DFT results

cubic gallium antimonide [F-43m, No. 216], fluorine interstitial at the Ga-core 30-degree Shockley partial, Burgers vector 1/6⟨112⟩, line along ⟨110⟩, glide plane (111), core structure: glide set, with its core atoms paired along the line, one defect per 17.3 Å of line
functional: dielectric-dependent r2SCAN hybrid on r2SCAN geometries
remark: the same calculation in r2SCAN missed its lab check in Si; includes the potential of a charged line, which depends on the cell; an electronic state is unsure
dislocation binding energy with the Fermi level at the middle of the band gap, positive if attractive, defect charge -1 in the bulk and +1 at the dislocation core: 1.34 eV

HfSSe/HfS₂ heterobilayer (top/bottom) in AbC/AcB stacking, upper layer Se-Hf-S bottom to top, anion positions in capital letters, lowest plane first, strained to remove the lattice mismatch
functional: rev-vdW-DF2
remark: not checked against measurements
E_VBM − E_vac (top side): -5.830 eV
conduction band edge Ec relative to the vacuum level on the upper side: -5.251 eV

clean rutile GeO₂(110) surface, top Ge atom (originally bonded to 5 O) carrying 3 HCOO (the surface has 3 H on its O atoms), 1.43 nm² surface cell
functional: r2SCAN+rVV10
remark: a state may be metastable; sensitive to the slab's thickness
Bader charge on Ge: 2.57 e
sum of the Bader charges of the ligands: -1.99 e
outward shift of the Ge atom: 1.73 angstrom
shortest Ge-surface bond distance, d_min: 1.88 angstrom
no. of Ge-surface bonds left: 3

gas-phase dissociative electron attachment e⁻ + Te(NEtMe)2 → Te(NEtMe) + NEtMe⁻
functional: r2SCAN-D4//ωB97X-D3(BJ)
remark: not checked against measurements
thermochemical reaction threshold ΔE(0 K): 0.94 eV

fluorinated (0001)-oriented alpha-phase Al₂O₃, fluorine areal density 10.2×10¹⁴ cm⁻², ligand transfer F* + AlH(CH3)2 → H* + AlF(CH3)2, which hands H to a top Al atom (originally bonded to 2 O and 2 F), 1.37 nm² surface cell
functional: HSE06-D3(BJ)//r2SCAN+rVV10
remark: not checked against measurements; the starting site has a lower form
energy of adsorption before the reaction step (negative if bound): -1.86 eV
net reaction energy including product desorption, relative to the separated reactants: -0.23 eV
reaction energy from the separated reactants to the adsorbed products, before desorption: -2.15 eV
energy to desorb the gaseous product: 1.92 eV

a regular Si atom (as a self-trapping site) near the interface of SiO2 on Si3N4, 5.4 Å into the amorphous Si3N4 from interface 1, at a site bonded to 4 N
functional: TASK
remark: one site in one model; the carrier is trapped on other atoms nearby; the same calculation in HSE06 missed its lab check
(0/-1) charge transition level above the VBM of amorphous Si₃N₄: 2.86 eV

cubic hafnium nitride [Fm-3m, No. 225], V_Hf–Br complex
functional: PBEsol on rescaled r2SCAN geometries
remark: not checked against measurements; the small cell strains the interstitial, raising its energy
log₁₀(N_vac/N_host) for a trapped Br fraction of 0.5 at T = 100 °C: -71.8
log₁₀(N_vac/N_host) for a trapped Br fraction of 0.5 at T = 400 °C: -40.0
log₁₀(N_vac/N_host) for a trapped Br fraction of 0.5 at T = 800 °C: -25.3

pre-reactive complex for the protonolysis reaction Ti(NH₂)Cl₃ + NH₃ → Ti(NH₂)₂Cl₂ + HCl in the gas phase, singlet state
functional: ωB97X-D3(BJ)
entropy change from the isolated reactants at 298 K and 1 bar: -158.8 J/(mol K)
net Hirshfeld charge on the first reactant moiety: -0.23 e

Cr(C₂H₄)(CO)₄⁻ + CO channel of dissociative attachment to Cr(C₂H₄)(CO)₅ in the gas phase
functional: ωB97M-V//ωB97X-D3(BJ)
remark: not checked against measurements
thermochemical reaction threshold ΔE(0 K): -0.08 eV

gaseous Ru(CO)4(py)⁻, doublet, in loosely held pieces, anion of: tetracarbonyl(pyridine)ruthenium
functional: ωB97X-D3(BJ)
vibrational zero-point energy: 3.315 eV

amorphous In-Ga-Zn oxide (In:Ga:Zn = 5:1:6), O atom (bonded to 2 In and 2 Zn; 2.73 Å from the defect) at an O vacancy with one H 3.7 Å away (charge -1; as H on metal; the missing O was bonded to 2 In and 2 Zn; the metals nearest to the vacant site are Zn at 1.8 Å, In at 2.0 Å, Zn at 2.3 Å, In at 2.7 Å and In at 3.4 Å)
functional: r2SCAN meta-GGA
remark: such values missed their lab check; a learned potential made the glass; it may ionize in a larger cell; metals trap two of the electrons, and in HSE06 such forms are almost never as stable as charge +1
nuclear quadrupole coupling constant C_Q of ¹⁷O: -1.82 MHz
EFG asymmetry parameter η: 0.60

orthorhombic hafnium oxide [Pca2₁, No. 29], complex formed by N replacing O and N replacing O, charge +1, at a 3-fold site of O, C1 symmetry, atom: the other of the defect's two N, with 1 N, 4 Hf and 2 O as neighbours
functional: r2SCAN meta-GGA
maximum eigenvalue of the atom's 3×3 on-site Hessian block (all other atoms frozen): 34.7 eV/Å²
second-largest eigenvalue of the single-atom Hessian (all other atoms frozen): 15.1 eV/Å²
lowest eigenvalue of the single-atom Hessian (all other atoms frozen): 9.15 eV/Å²